First-principles data

Q: What does DFT (r2SCAN) give for Sc3PtGa5 [P-62m]?
A: The unscreened plasma energy ħω_pl is 2.6 eV, the vF,rms is 0.44 ×10⁶ m/s, the logarithmic average phonon frequency ω_log is 19 meV, the Allen–Dynes root-mean-square phonon frequency ω2 is 22 meV, the Eliashberg function moment 2∫ω α²F(ω) dω is 81 meV² and the phonon energy ħω where cumulative λ(ω) reaches λ/2 is 22 meV.

Q: What does r²SCAN+rVV10 give for hexagonal P1 Sr1 [P-62m] (at 600 K)?
A: The third-order anharmonic force in classically sampled thermal configurations as a percent of the harmonic force is 29, the percentage contribution of four-phonon processes to the scattering of heat-carrying phonons is 9 and the Wigner coherence term as a percentage of total κL is 8.

Q: What does DFT (r2SCAN) give for hexagonal C6 F1 Li3 N6 O6 Sr2 [P63/m] (at 600 K)?
A: The median phonon MFP for thermal transport is 5.0 nm, the median speed of heat-carrying phonons is 2.6 km s⁻¹ and the thermal-conductivity-weighted median phonon lifetime is 1.6 ps.

Q: What does DFT (r2SCAN) give for RbIO2F2 [Pca21] (remark: signs depend on the cell's orientation)?
A: The Pockels tensor component r33 is 5.50 pm/V, the Pockels tensor component r42 is 1.48 pm/V, the Pockels tensor component r13 is 0.61 pm/V, the Pockels tensor component r23 is 0.59 pm/V and the Pockels tensor component r51 is 0.37 pm/V.

Q: What does DFT (r2SCAN) give for cubic Ga1 Mg1 Rh1 Ti1 [F-43m] (at 300 K)?
A: The frequency ω at which the normalized cumulative κL reaches 50% is 88 cm^-1 and the frequency ω at which the normalized cumulative κL reaches 90% is 151 cm^-1.

Q: What does DFT (r2SCAN) give for Y2P4O13 [C2221]?
A: The refractive index na (E ∥ a) is 1.593, the index of refraction for b-polarized light is 1.621 and the refractive index nc (E ∥ c) is 1.645.

Q: What does r²SCAN+rVV10 and r²SCAN give for Sr3P4 [Fdd2]?
A: The main Raman peak position is 319 cm^-1, the percent area of the most intense Raman band is 21, the absolute Raman scattering efficiency of the strongest line is 3400 ×10⁻⁹ per cm per sr, the Raman scattering efficiency dS/dΩ summed over all modes is 16000 ×10⁻⁹ per cm per sr and the directionally averaged high-frequency permittivity is 8.33.

Task: estimate the DFT (r2SCAN) result for trigonal B2 K3 Nb3 O12 [P31m].
Answer: cV(298 K) 0.595 J g⁻¹ K⁻¹

Task: estimate the r²SCAN+SOC result for electrons in C4H6N11NaO2 [C2/c].
Answer: S (900 K, doping 1e+18 cm⁻³) -777 μV/K, S (900 K, doping 1e+19 cm⁻³) -579 μV/K, S (900 K, doping 1e+20 cm⁻³) -380 μV/K and S (900 K, doping 1e+21 cm⁻³) -178 μV/K

Q: What does r²SCAN+rVV10 give for orthorhombic Ge1 S1 Se1 [Pmm2]?
A: The formation energy per atom is -0.3 eV/atom.

Q: What does DFT (r2SCAN) give for orthorhombic Ba2 Bi1 F8 [Imm2]?
A: The centroid of the phonon DOS is 202 cm^-1, the Debye temperature ΘD based on the mean phonon frequency ⟨ω⟩ is 387 K, the largest gap in the vibrational density of states (VDOS) is 29 cm^-1, the energy of zero-point lattice vibrations is 37.5 meV per atom and the cV(298 K) is 0.392 J g⁻¹ K⁻¹.

Q: What does DFT (r2SCAN) give for orthorhombic Ta3N5?
A: The average second-order on-site IFC of Ta atoms is 384 N/m and the average second-order on-site IFC of N atoms is 280 N/m.